Calculated properties

Q: What does harmonic transition-state theory on optB88-vdW//rev-vdW-DF2 give for the reaction Ru(EtCp)2* → Ru(EtCp)* + (EtCp)* on Ru(0001) precovered with 10.1 H per nm² (surface cell area 1.59 nm²) (remark: the same calculation in rev-vdW-DF2 missed its lab check on clean surfaces' barriers; the search may have missed a lower arrangement of the layer; any barrier to entering the layer is left out; DFT didn't follow the whole path; may be too fast, as any rise to the separated fragments isn't counted)?
A: The log10 of the reaction probability per collision from the gas (300 °C, if the layer doesn't block it) is -6.1.

Q: What does harmonic transition-state theory on RPBE//rev-vdW-DF2 give for the reaction MoH2Cp2* → MoHCp2* + H* on Mo(110) precovered with 11.4 O per nm² (1.75 nm² cell) (remark: the layer has a lower arrangement that the search missed; the barrier may be far too high, as the path may not begin at the reactant's lowest pose; the layer rearranges into a higher form than its reference, and a lower one may exist; a lower path, on which other bonds change too, may exist; may be too fast, as any rise to the separated fragments isn't counted)?
A: The log10 of the reaction probability per collision from the gas (300 °C, if the layer doesn't block it) is -30.3.

Task: estimate the harmonic transition-state theory on r2SCAN+rVV10//rev-vdW-DF2 result for the reaction CH3OH* → CH3O* + H* on Rh(111) precovered with 3.0 CH2CHCH2 per nm² (1.01 nm² cell) (remark: the same calculation in rev-vdW-DF2 missed its lab check on clean surfaces' barriers; any barrier to entering the layer is left out; the slab's lower magnetic state isn't used).
Answer: log10 of the reaction probability per collision from the gas (300 °C, if the layer doesn't block it) -2.5

Task: estimate the harmonic transition-state theory on r2SCAN+rVV10//rev-vdW-DF2 result for the reaction Ir(EtCp)(chd)* → Ir(cyclo[C(CHCH3)CHCHCHCH])(chd)* + H* on Ir(111) precovered with 5.0 O per nm² (1.61 nm² cell, chd: 1,3-cyclohexadiene) (remark: the same calculation in rev-vdW-DF2 missed its lab check on clean surfaces' barriers; any barrier to entering the layer is left out; may be too fast, as any rise to the separated fragments isn't counted).
Answer: log10 of the reaction probability per collision from the gas (300 °C, if the layer doesn't block it) 0.0

Task: estimate the harmonic transition-state theory on RPBE//rev-vdW-DF2 result for Cl–H bond scission in HCl* to give Cl* and H* on Si-terminated tetragonal MoSi2(112) in the presence of 14.5 preadsorbed O per nm² (surface cell area 1.24 nm²) (remark: the layer has a lower arrangement that the search missed; the surface itself rearranges; the layer rearranges into a higher form than its reference, and a lower one may exist; may include a further rebuilding of the surface).
Answer: log10 of the reaction probability per collision from the gas (300 °C, if the layer doesn't block it) -10.6